Calculated properties

compound; case; functional; remark; core-level Hf 4f7/2 binding energy (from the vacuum level of the adsorbate-free surface, calibrated to one measured line) [eV]
bare monoclinic-phase HfO2 (001) substrate; "surface Hf atom (bonded to 6 O, and to Cl of the adsorbate; 1.1 Å below the adsorbate-free surface's top heavy atom; one of 2 alike) beside intact adsorbed AlCl3, coverage 0.95 × 10¹⁴ cm⁻²"; r2SCAN ΔSCF on r2SCAN+rVV10 geometries; "its lab check passed, but had no case like this; the surface is metastable, as it has a lower form; its calibration, in a metal, may not carry over; at best metastable, as a reacted form is lower; less sure for a transition metal in a compound"; 22.34